DFT results

At the r²SCAN ΔSCF on r²SCAN+rVV10 geometries level, an N atom (bonded to 2 H and N, and to Zr of the surface) of intact adsorbed N2H4 on bare monoclinic ZrO2(-111) (coverage 0.75 per nm²) (remark: not checked against measurements) shows a N 1s binding energy minus that of N bonded to 2 H and N in gaseous N2H4 of 0.88 eV, a ΔBE_initial-state(N 1s) vs. N bonded to 2 H and N in N2H4(g) of 2.80 eV and a core-hole screening contribution to the N 1s binding energy shift with respect to N bound to 2 H and another N in gaseous N2H4 of -1.92 eV.
At the r2SCAN level, interstitial Rh in IrO2 (P42/mnm) shows a Bader charge on Rh of 0.89 e, a Rh site moment, m(Rh) of 0 Bohr magnetons, a trace of the relaxation volume tensor of 13.6 Å^3, a closest Rh-O contact of 2.03 angstrom and a closest Rh-Ir contact of 2.49 angstrom.
According to r²SCAN ΔSCF, an O atom (of a hydroxyl; neighbours Zn at 2.07 Å (which has 4 O), Zn at 2.10 Å (4 O), In at 2.20 Å (5 O); H at 0.982 Å; 0.98 Å from the defect) at interstitial H (charge -1; as a hydroxyl; nearest metals Zn at 2.3 Å, Zn at 2.3 Å, Zn at 2.6 Å, In at 2.6 Å and In at 2.6 Å) in amorphous In-Zn-O with In:Zn = 1:5 (remark: a learned potential made the glass; metals trap two of the electrons, and in HSE06 such forms are almost never as stable as charge +1; without the cell's charged background, about 0.2 eV higher per unit of positive charge) has an O 1s chemical shift in binding energy, referenced to the average of all O sites in the defect-free film of 1.89 eV.
At the HSE06 on r²SCAN geometries level, an O atom (bonded to 2 In and 2 Zn; 2.92 Å from the defect) at an O vacancy (charge 0; the missing O was bonded to 3 Zn; nearest metals Zn at 1.5 Å, Zn at 1.7 Å, Zn at 1.7 Å, Zn at 2.9 Å and Zn at 3.2 Å) in amorphous In-Zn-O with In:Zn = 1:2 (remark: such values missed their lab check; a learned potential made the glass) shows a C_Q (e²qQ/h) of ¹⁷O of 4.69 MHz.